Calculated properties

Calculations on WP (tungsten phosphide) (P6₃mc, #186) with r²SCAN yield a heat of formation of 0.17 eV atom⁻¹.
Calculations on a two-dimensional crystal of SnS (tin monosulfide) with revPBE yield a calculated electronic band gap of 1.41 eV.